Compound; Symmetry; Case; Method; Remark; E_surf [J m⁻²]
C18S2F10 (111) surface; P-1, No. 2; -; r2SCAN+D4; -; 0.1
BeCdGe2P4 (100) surface; I-4, No. 82; -; r2SCAN meta-GGA; -; 0.7
Ni4Au2Si7; C2/m; (010) surface, no spin; r2SCAN meta-GGA; -; 1.5
Sr2P4O12·6H2O (100) surface; P-1, No. 2; -; r2SCAN+rVV10; -; 0.5
Ni2PdP (321) surface; I-4, No. 82; treated as non-magnetic; r2SCAN meta-GGA; -; 1.6
Al5O6(BO3); Cmc2_1, No. 36; (010) face; r2SCAN meta-GGA; -; 1.5
Y2FeCo2 (001) surface; Immm, No. 71; -; r2SCAN meta-GGA; -; 1.2
Cr5Ga; P-3m1; (10-10) surface; r2SCAN meta-GGA; -; 2.4
CaB2C6; P6/mmm; (0001) surface; r2SCAN meta-GGA; -; 0.8
Mg4VO5 (001) surface; I4/m, No. 87; -; r2SCAN+U; -; 1.1
B20-type manganese monogermanide (210) surface; -; -; r2SCAN meta-GGA; -; 1.0
D03 Fe3Ga (100) surface; -; -; r2SCAN meta-GGA; -; 2.1
BaLu2Te4 (001) surface; Pnma, No. 62; -; GGA-PBEsol; -; 0.5
Fe7Co; Im-3m; (411) surface; r2SCAN meta-GGA; -; 2.7
Ti4Os3Be; P4/mmm; (110) surface; r2SCAN meta-GGA; -; 2.9
Zr6Cu7Zn16 (331) surface; Fm-3m, No. 225; -; r2SCAN meta-GGA; -; 1.7
FeRhS4 (001) surface; P2_1/c, No. 14; -; r2SCAN meta-GGA; -; 0.5
β-trilithium tantalate (010) surface; C2/c, No. 15; -; r2SCAN meta-GGA; -; 0.7
HfNb2Mo (114) surface; Immm, No. 71; -; r2SCAN meta-GGA; -; 2.5
ZrTi2 (30-31) surface; P6/mmm, No. 191; -; r2SCAN meta-GGA; -; 2.0
Ti4Sn; P21/m; (100) surface; r2SCAN meta-GGA; -; 1.6
LaSiAs3 (110) surface; Pna2_1, No. 33; -; r2SCAN meta-GGA; -; 0.6
FeCoB (101) surface; Fmmm, No. 69; -; r2SCAN meta-GGA; -; 2.7
BaMnF6 (11-20) surface; R-3m, No. 166; -; r2SCAN+U; -; 0.3
In2BiP (001) surface; I-42d, No. 122; -; r2SCAN meta-GGA; -; 0.6
Li2Pt; P6/mmm; (21-30) surface; r2SCAN meta-GGA; -; 0.9
TaVNi (010) surface; Amm2, No. 38; treated as non-magnetic; r2SCAN meta-GGA; -; 2.9
ScNi4Au (331) surface; F-43m, No. 216; -; r2SCAN meta-GGA; -; 2.1
ordered Hf0.5Ti0.5N (10-14) surface; R-3m, No. 166; -; r2SCAN meta-GGA; -; 1.6
HfWN2 (103) surface; P4/mmm, No. 123; -; r2SCAN meta-GGA; perhaps lowered by a distortion; 1.1
Pd5Au2Sn; I4/mmm; (001) surface; r2SCAN meta-GGA; -; 1.5
CdSbAs (11-2) surface; C2, No. 5; -; r2SCAN+rVV10; -; 0.6